Simulation summary

| compound | theory | remark | penetration barrier through the sheet from the landing site [eV] |
|---|---|---|---|
| single Zn atom on freestanding monolayer h-BN with a tetravacancy (one B and its three nearest neighbours missing) | HSE06+rVV10 on r2SCAN+rVV10 geometries | not checked against measurements | 2.06 |